Computed values

Compound; Symmetry; Case; Functional; Result
MgHfN2; R-3m, rhombohedral; -; optB88-vdW; atomic volume 11 Å3/atom
ordered YCl1.5I1.5; P-6, hexagonal; -; HSE06; effective mass of electrons 0.86 m₀
AgMgAlTe3; Cm, monoclinic; -; SevenNet-l3i5 (machine-learned potential); θD from elastic constants 177.2 K
NbTi3Sb2P2; P3m1; +1.5% uniaxial strain along [0001]; r2SCAN+SOC; average DOS within approximately ±0.2 eV of the Fermi level 0.419 states/eV per atom
Zr2IrCo3; R-3m, rhombohedral; -; HISS; softest optical mode frequency at q = 0 (negative if unstable) 69.44 1/cm
VPd2Pt; P4/mmm; -2.4% biaxial strain in the (100) plane, other dimensions held; HSE06; net magnetization 0.3 μB/atom
BaIn2SnO6; R3, rhombohedral; -; PBEsol; calculated minimum direct band gap 1.276 eV
Sc2ZnGeO6; R3, rhombohedral; -; SevenNet-l3i5 (machine-learned potential); bulk modulus B 115 GPa
ordered In0.75Ga0.25P; R-3m, rhombohedral; -; HSE06; average DOS within approximately ±0.2 eV of the Fermi level 0.413 states/eV per atom
HfZrHg2; P4mm; -; WC; formation enthalpy -0.1 eV atom⁻¹
ordered PbGe0.5Sn0.5; Pmm2, orthorhombic; P = 3 GPa; HSEsol; calculated VBM–CBM gap 0.0 eV
MgGeAs2; I-42d; -; PBEsol; formation enthalpy -0.2 eV atom⁻¹